PBEsol run on NaIrS2 (sodium iridium sulfide) in P63/mmc finished: conduction-band effective mass = 0.35 m_e
r2SCAN run on V2Rh3Ir3 intermetallic in P-6m2 finished: D_calc = 15.07 g/cm3, mean nearest-neighbor separation = 2.655 Å, lattice parameter a = 5.400 Å, lattice constant c = 4.308 Å, ⟨d⟩ from the Rh site to its 12 NNs = 2.679 Å
PBEsol run on SnPbAuI7 in P1 finished: V/N = 37 Å³ per atom
r²SCANh run on In2Al3As2Sb3 in R3m, biaxial ε∥ = -4.5%, (0001) plane finished: computed band-gap energy = 1.1 eV